Simulation summary

With DFT-HSE06, we obtain for N_O defect near the interface between amorphous Al2O3 and the amorphous In3GaZn2O8 beneath it (0.1 Å into the a-In3GaZn2O8 from interface 1) (remark: one site in one model; one charge is only metastable; the glass itself may hold the carrier; includes a wider rearrangement of the stack; an unsure charge correction; its depth differs with its charge; this method missed its lab check) a transition level above valence band of amorphous In3GaZn2O8 (+3/+2) of 2.66 eV.